| Formula | Symmetry | Functional | Calculated band gap [eV] |
|---|---|---|---|
| HfTi2VO8 | C222 | DFT-PBEsol | 0.00 |